r2SCAN predicts that a film, in (10-10) orientation, of Zn₃RhCa₂ (about 9 Å thick (on the ordered crystal's own axes), with Ba for the outermost Ca) has a density of states within about 0.2 eV of the Fermi level of 0.576 states/eV per atom.
r2SCAN predicts that a neutral Al vacancy (8-fold site) in Fe2AlSi [Pm-3m] (32-atom cell, from the pure elements) has a defect formation energy of 2.21 eV.
HSE06 gives the (010) surface of BaLa5Sb6 [C2/m] (20.8 Å film) a theoretical band gap of 0.00 eV.
r2SCAN gives In-site Sn (Sn(In)) in InBi₃Se₆ [Cmc2₁] (1 in 4) a substitution energy of 1.11 eV.